According to r2SCAN with semicore states, a Ga atom (bonded to 4 O at 1.82 to 1.86 Å) in In-Ga-Zn oxide (amorphous, 1:2:1 metal atomic ratio) (melt-quench model no. 2, without defects) (remark: such values missed their lab check; a learned potential made the glass) has a NQCC C_Q for Ga-71 of -16.8 MHz.
According to RPBE//rev-vdW-DF2, loss of a C atom from CNH* to the Ru(10-15) surface, leaving NH* + C* (remark: not checked against measurements) has a reaction energy for separately adsorbed reactants and products of 0.03 eV.
According to scalar-relativistic MP2, an isolated neutral Br–Lu atom pair (lowest-energy state found, zero impact parameter, as a function of c.m. collision energy) (remark: not checked against measurements; less sure, as one determinant describes the pair poorly) has a turning-point distance for a collision energy of 100 eV of 1.158 Å.
According to optB88-vdW//rev-vdW-DF2, a Cp adlayer on Al-terminated Al3Ta(110) (1.4 nm² of surface per periodic cell) (remark: not checked against measurements; a forced packing, past saturation) has an E_f per adsorbate at 5.0 nm⁻² (average, referenced to CH4(g) and H2(g)) of 5.84 eV.